First-principles data

WC gives orthorhombic aluminium tungstate a calculated band-gap energy of 4.33 eV.
RS-DDH gives orthorhombic ZnGeN2 (Pna21) (+2% uniaxial strain along [001]) a calculated band-gap energy of 3.10 eV. Experiment gives unstrained ZnGeN2 (Pna21) a band gap of 3.4 eV (photoluminescence).
DFT (PBEsol) gives CsPuCO5 (P63/mmc, no. 194) a hole effective mass (harmonic mean over directions) of 9.263 m0, a G_H of 21.69 GPa, an E_VRH of 53.25 GPa, a second-order elastic constant C11 of 107.1 GPa, a second-order elastic constant C12 of 40.91 GPa and a second-order elastic constant C13 of 15.26 GPa.
DFT (PBEsol) predicts that Pt6In2SnSb (P-6m2, no. 187) has a cell volume per atom of 18.8 Å3/atom.
DFT (PBEsol) predicts that Au2Ag6Bi (Immm, no. 71) ([100]–[001] shear strain: +0.75%) (remark: doubtful) has a DOS near E_F (about ±0.2 eV) of 0.251 states/eV per atom.
DFT (PBEsol) predicts that FePd2Cu (I4/mmm, no. 139) (parallel spins) has a cell volume per atom of 13.2 Å3/atom.
r2SCAN meta-GGA predicts that MgCd3S3Se (Fmmm, no. 69) has a calculated band-gap energy of 0.54 eV.
DFT-LDA predicts that Cu4SnSb (P4mm, no. 99) has a cell volume per atom of 15.2 Å3/atom.
PBEsol+DMFT gives YRh2Al2 (I4/mmm, no. 139) a largest screened d-shell local moment in the paramagnetic phase of 0.044 μ_B, a largest instantaneous d-electron local moment of 1.123 μ_B and a quasiparticle mass renormalisation of 1.040.
DFT-LDA predicts that TaWNiAl (F-43m, no. 216) has a formation energy from the elements of 0.00 eV per atom.
vdW-DF3-opt2 gives RuCoNi2Si8 (R-3m, no. 166) (at 6 GPa) a calculated band-gap energy of 0.00 eV.
r2SCAN meta-GGA gives Zn5S2SeTe2 (C2/m, no. 12) a DOS near E_F (about ±0.2 eV) of 0.114 states/eV per atom.
HSEsol gives Co3NiAl2 (Cm, no. 8) (under biaxial strain of +0.8% in the (100) plane) a net magnetic moment μ of 0.97 μB per atom.
r2SCAN meta-GGA predicts that BaAg4Sn (F-43m) has a formation energy from the elements of -0.20 eV per atom.
MS0 gives MgY2HfO6 (R3, no. 146) a calculated direct gap E_g,dir of 5.455 eV.
DFT (PBEsol) gives In3ScO6 (R-3) (+5.4% shear strain between [11-20] and [0001]) a strain energy per atom of 7.449 meV per atom and a stress in shear of 3.441 GPa.